First-principles data

DFT-r2SCAN predicts that an O atom (bonded to 3 In and 1 Ga; 2.92 Å from the defect) at an O vacancy (charge +2; the missing O was bonded to 2 Ga and 1 Zn; nearest metals Ga at 2.3 Å, Zn at 2.6 Å, Ga at 3.0 Å, Ga at 3.4 Å and Zn at 3.4 Å) in a-InGaZnO4 (remark: not checked against measurements; a learned potential made the glass; without the cell's charged background, about 0.2 eV higher per unit of positive charge; with the core hole its sign may differ) has a ΔE_B(O 1s, initial state) with respect to the pristine-film O average of 0.17 eV and an O 1s binding energy shift in the initial-state approximation, relative to the same atom without the defect of 0.25 eV.